Calculated properties

[r²SCAN] LaNiAs2 (No. 119): quadrupole coupling size (Ni) = 4.49 MHz, highest NQR line (Ni) = 2.24 MHz, field gradient Vzz (As) = 19.0 ×10²¹ V/m², field gradient's asymmetry (As) = 0.20, quadrupole coupling size (As) = 143 MHz, highest NQR line (As) = 71.9 MHz
[r²SCAN] VNiRuRh (No. 47): quadrupole coupling size (Ni) = 2.03 MHz, highest NQR line (Ni) = 1.03 MHz, field gradient Vzz (Ru) = -4.86 ×10²¹ V/m², field gradient's asymmetry (Ru) = 0.87, quadrupole coupling size (Ru) = 54.1 MHz, highest NQR line (Ru) = 14.6 MHz
[r²SCAN] Sr6Cu2N (No. 14): quadrupole coupling size (N) = 0.324 MHz, highest NQR line (N) = 0.306 MHz
[r²SCAN] Ca2BiVO6 (No. 36): quadrupole coupling size (Bi) = 316 MHz, highest NQR line (Bi) = 52.4 MHz, field gradient Vzz (V) = -3.40 ×10²¹ V/m², field gradient's asymmetry (V) = 0.48, quadrupole coupling size (V) = 4.28 MHz, highest NQR line (V) = 0.895 MHz
[r²SCAN] Nb3Ru4Zn (No. 139): quadrupole coupling size (Zn) = 0.396 MHz, highest NQR line (Zn) = 0.119 MHz
[r²SCAN] HfZrCS (No. 186): quadrupole coupling size (S) = 4.82 MHz, highest NQR line (S) = 2.41 MHz
[r2SCAN+U] La2ZnNiO6 (No. 12): quadrupole coupling size (Zn) = 1.44 MHz, highest NQR line (Zn) = 0.404 MHz, field gradient Vzz (Ni) = -0.57 ×10²¹ V/m², field gradient's asymmetry (Ni) = 0.90, quadrupole coupling size (Ni) = 2.22 MHz, highest NQR line (Ni) = 1.25 MHz
[r2SCAN+rVV10] Ba2SrLaS4 (P2/m): quadrupole coupling size (La) = 13.4 MHz, highest NQR line (La) = 2.86 MHz
[r2SCAN+rVV10] LaAsTe (P4/nmm): quadrupole coupling size (As) = 263 MHz, highest NQR line (As) = 131 MHz, field gradient Vzz (Te) = 8.99 ×10²¹ V/m², field gradient's asymmetry (Te) = 0.00
[r²SCAN] ScMnSb2 (No. 129): quadrupole coupling size (Mn) = 3.27 MHz, highest NQR line (Mn) = 0.982 MHz
[r2SCAN+U] BiCrHfO6 (No. 102): quadrupole coupling size (Cr) = 4.25 MHz, highest NQR line (Cr) = 2.40 MHz, field gradient Vzz (Hf) = 13.1 ×10²¹ V/m², field gradient's asymmetry (Hf) = 0.72, quadrupole coupling size (Hf) = 1067 MHz, highest NQR line (Hf) = 216 MHz
[r²SCAN] LaSb2O6 (No. 162): quadrupole coupling size (Sb) = 59.9 MHz, highest NQR line (Sb) = 18.0 MHz, field gradient Vzz (O) = 8.97 ×10²¹ V/m², field gradient's asymmetry (O) = 0.75, quadrupole coupling size (O) = 5.55 MHz, highest NQR line (O) = 1.53 MHz
[r²SCAN] Ca2ScAu4Ga3 (P-4m2): quadrupole coupling size (Sc) = 10.1 MHz, highest NQR line (Sc) = 2.16 MHz
[r2SCAN+U+rVV10] Cs2MoI5Br (No. 107): quadrupole coupling size (Mo) = 2.33 MHz, highest NQR line (Mo) = 0.700 MHz, field gradient Vzz (Br) = 23.8 ×10²¹ V/m², field gradient's asymmetry (Br) = 0.00, quadrupole coupling size (Br) = 178 MHz, highest NQR line (Br) = 88.8 MHz
[r2SCAN+rVV10] TlYS2 (No. 166): quadrupole coupling size (S) = 1.82 MHz, highest NQR line (S) = 0.908 MHz
[r2SCAN+U] Ba2Ag2CuZnF14 (No. 15): quadrupole coupling size (Zn) = 9.01 MHz, highest NQR line (Zn) = 2.60 MHz
[r2SCAN+rVV10] RbCuHg2I6 (No. 1): quadrupole coupling size (Cu) = 9.65 MHz, highest NQR line (Cu) = 5.16 MHz
[r²SCAN] LaCo2B2N (No. 139): quadrupole coupling size (Co) = 45.6 MHz, highest NQR line (Co) = 9.77 MHz, field gradient Vzz (B) = -0.37 ×10²¹ V/m², field gradient's asymmetry (B) = 0.00, quadrupole coupling size (B) = 0.363 MHz, highest NQR line (B) = 0.181 MHz
[r2SCAN+rVV10] KAlBr4 (No. 52): quadrupole coupling size (Al) = 1.43 MHz, highest NQR line (Al) = 0.405 MHz
[r²SCAN] Ti3CuGa2 (No. 65): quadrupole coupling size (Ga) = 28.8 MHz, highest NQR line (Ga) = 14.4 MHz
[r2SCAN+rVV10] C14H18ClNO2 (No. 2): quadrupole coupling size (Cl) = 67.7 MHz, highest NQR line (Cl) = 33.9 MHz
[r²SCAN] HfNi6Al (No. 123): quadrupole coupling size (Al) = 0.563 MHz, highest NQR line (Al) = 0.169 MHz
[r2SCAN+rVV10] BaAgBiCl6 (No. 163): quadrupole coupling size (Cl) = 20.8 MHz, highest NQR line (Cl) = 10.9 MHz
[r²SCAN] Gd2HfS5 (No. 62): quadrupole coupling size (Hf) = 939 MHz, highest NQR line (Hf) = 191 MHz